Simulation summary

Formula & Space group & System & Theory & Remark & Result & expt. \\
\hline
Ir5RhCo8 & C2 & - & GGA-PBEsol & - & Ir–neighbour distance averaged over the 12 closest atoms 2.601 Å; Rh–neighbour distance averaged over the 12 closest atoms 2.574 Å & - \\
Al₃PdSi₂Y₃ & - & (101̄0)-oriented slab, thickness ≈ 12 Å, indices referred to the ordered cell, Gd substituted for the outermost Y & HISS & - & theoretical E_gap 0.00 eV & - \\
BaCaGa & P4/nmm & (101) face, film thickness 12.9 Å & r²SCAN & - & surface formation energy 0.52 J/m² & - \\
α-O₂Te & - & (100) face, film thickness 12.1 Å & HSE & - & conduction band minimum below the vacuum level 2.30 eV & - \\
AuSnSb & F-43m & Bi substituting for Sb, 1 in 8 & r2SCAN+SOC & - & DOS near EF (about ±0.4 eV) 0.369 states/eV per atom & - \\
Cs2N3Cl & P4/mbm & - & PET-MAD-S 1.6 (machine-learned potential) & - & ΔHf -0.91 eV per atom & - \\
AgGa₄Ge₃Sr₂ & C222 & aluminum on the germanium site (4-fold site), site fraction 1/9 & SOGGA & - & energy of substitution -0.10 eV & - \\
AgInP₂Se₆ & P3̄1c & - & r2SCAN+rVV10 & doubtful: it includes the strain energy of another functional's geometry & ΔHf -0.31 eV per atom & - \\
ordered V₂Mo₀.₂₅W₀.₇₅Ni & I4/mmm & - & PET-OMat-S (machine-learned potential) & doubtful: the cell and its end members may not have kept one structure & E_mix (ref. V₂MoNi and V₂WNi, both P4/mmm) 0.226 meV/atom & - \\
GeIr₃ & I4/mcm & (101) face, film thickness 8.8 Å & optB86b-vdW & - & work function Φ 5.17 eV & - \\
V4Rh5 & - & (100) film, about 8 Å thick ({110} on the underlying cubic axes), with Co for the outermost Rh & GGA-PBEsol & - & net magnetic moment μ 0.09 μB per atom & - \\
MnP-type SV & - & (010) face, film thickness 6.3 Å & r²SCAN & - & surface formation energy 1.07 J/m² & - \\
Br₄Cs₂Mg & I4/mmm & (100) face, film thickness 8.0 Å & SCAN+rVV10 & - & conduction band minimum below the vacuum level 1.74 eV & - \\
NbMnAs & P-62m & neutral Mn vacancy, 27-atom cell & HISS & not the ground state & DOS near EF (about ±0.4 eV) 0.329 states/eV per atom; degree of spin polarisation around EF 20.33 %; net magnetic moment of the simulation cell (spin only) 30.17 μ_B; largest local spin magnetic moment μ_spin 4.061 μ_B & - \\
In2Al5GaTe2Se2S4 & Cm & - & r2SCAN+D4 & doubtful: it includes the strain energy of another functional's geometry & E_mix (ref. In₂Al₅GaTe₄S₄ and In₂Al₅GaSe₄S₄, both Cm) 0.051 meV/atom & - \\
N₂TeZr₂ & P6₃/mmc & (112̄0) face, film thickness 5.5 Å & r²SCAN & - & average distance from each atom to its closest neighbor 2.251 Å; slab thickness between the outermost nuclei 6.200 Å; smallest interatomic separation 2.062 Å & - \\
AsO₈PZn₃ & P1 & - & r2SCAN+D3(BJ) & - & mean atomic volume 11.4 Å³ per atom & - \\
Si₆TiV₂ & C222 & (001) face, film thickness 19.1 Å & DFT-LDA & - & work function Φ 4.44 eV & - \\
NbSe₄Zr & P2/m & - & DFT-LDA & - & DOS near EF (about ±0.2 eV) 0.462 states/eV per atom & - \\
2H-AgAlO₂ & - & iron on the aluminum site, site fraction 1/8 & GGA-PBEsol & - & energy of substitution 5.16 eV & - \\
wurtzite-stannite Cu₂S₄SiZn & - & iron on the zinc site, site fraction 1/4 & HSE & - & a-axis lattice constant 7.380 Å; lattice parameter b 6.468 Å; c-axis lattice parameter 6.152 Å; average distance from the dopant site to its 4 nearest neighbors 2.374 Å; lattice volume change on a per-atom basis 0.169 % & - \\
MoAl & Fd-3m & - & v2-sregTM & doubtful & mean Fermi velocity ⟨vF⟩ 4.443 10⁵ m/s & - \\
Cu₂S₃Si & Fdd2 & - & WC & - & theoretical widest gap in the density of states around EF 1.159 eV; theoretical energy of the lowest unoccupied state relative to the highest occupied state 1.159 eV & Cu2S3Si (phase not stated): band gap 2.56 eV \\
As₂Rh₂Y & P4/nmm & - & PET-MAD-S 1.6 (machine-learned potential) & - & C44 39.89 GPa; ν_VRH 0.405; speed of sound (longitudinal, polycrystalline) 4.698 km/s; polycrystalline shear wave velocity 1.877 km/s; θD^el 243.6 K & - \\